{"formula": "In3NPAs", "sg": "P3m1", "xc": "DFT-PBE", "cell volume per atom [Å3/atom]": 23.7}
{"formula": "Cd4TeSSe2", "sg": "P3m1", "case": "1 + 1 superlattice", "xc": "LAK", "remark": "doubtful: it includes the strain energy of another functional's geometry", "E_f [eV/atom]": -0.75}
{"formula": "ordered Al0.5Ga0.5N", "sg": "P3m1", "case": "superlattice period 1 + 1", "xc": "DFT-PBE", "cell volume per atom [Å3/atom]": 11.2}
{"formula": "gallium(II) telluride", "case": "free-standing 2D crystal, bilayer, 180° twist, Te above a hollow site", "xc": "DFT (LDA)", "CBM depth below vacuum [eV]": 4.31}
{"formula": "alpha-iron(II) sulfate", "xc": "DFT-PBEsol", "largest single-site spin moment (m_max) [μ_B]": 3.516, "lab value": "ordered moment 4.1 μB (orthorhombic, for Fe, 4.2 K)"}
{"formula": "PdCoGeSi", "sg": "Pm", "xc": "MACE-MPA-0 (machine-learned potential)", "Hill-averaged shear modulus GH [GPa]": 61.07, "modulus of elasticity (Hill average) [GPa]": 161.8, "highest phonon frequency at q = 0 for the cell used in the calculation [1/cm]": 345.6}
{"formula": "ordered Cd0.5Zn0.25Hg0.25Se0.5Te0.5", "sg": "Pm", "case": "superlattice period 1 + 1", "xc": "DFT-PBE", "crystallographic density Dx [g/cm^3]": 5.968, "mean nearest-neighbor separation [Å]": 2.645, "lattice parameter a [Å]": 7.718, "b [Å]": 4.463, "c-axis lattice parameter [Å]": 7.751, "conventional unit-cell parameter β [deg]": 109.6}
{"formula": "AgYTe2", "sg": "I-42d", "xc": "PET-OMat-S (machine-learned potential)", "C44 [GPa]": 5.45, "highest phonon frequency at q = 0 for the cell used in the calculation [1/cm]": 174.6, "polycrystalline Poisson's ratio ν (Hill average)": 0.436, "longitudinal acoustic velocity (polycrystalline average) [km/s]": 2.815, "polycrystalline shear wave velocity [km/s]": 0.945, "Debye temperature (elastic) [K]": 95.48}
{"formula": "NiAuZn2", "sg": "P4/mmm", "xc": "DFT-PBE", "DOS within ~0.4 eV of EF [states/eV per atom]": 0.380}
{"formula": "LaScTa2O8", "sg": "I-4", "xc": "DFT-PBEsol", "E_f [eV/atom]": -3.22}
{"formula": "ordered Hf1.5Zr1.5CN", "sg": "Pm", "case": "superlattice period 2 + 2", "xc": "PET-OMat-S (machine-learned potential)", "E_f [eV/atom]": -1.16}
{"formula": "MgHg2Se3", "sg": "C2", "xc": "MACE-MPA-0 (machine-learned potential)", "remark": "doubtful: it relaxed to a cell whose proportions differ from the given one's by over 8%", "E_f [eV/atom]": -0.50}
{"formula": "TiCrCoNiSb2", "sg": "R3m", "case": "superlattice period 1 + 1", "xc": "DFT-PBE", "DOS within ~0.4 eV of EF [states/eV per atom]": 0.517, "spin polarization near the Fermi level [%]": 84.14, "largest single-site spin moment (m_max) [μ_B]": 3.560}
{"formula": "strontium subnitride", "sg": "R-3m", "xc": "r²SCAN+D3(BJ)", "DOS within ~0.4 eV of EF [states/eV per atom]": 0.298}
{"formula": "ordered Zr0.5Ti0.5Si", "sg": "Pmc21", "case": "superlattice period 4 + 4", "xc": "DFT-PBEsol", "mean separation ⟨d⟩ between zirconium and its 7 closest neighbors [Å]": 2.742}
{"formula": "ordered In0.5Al0.5As0.5P0.5", "sg": "Pmm2", "xc": "SevenNet-0 (machine-learned potential)", "E_f [eV/atom]": -0.39}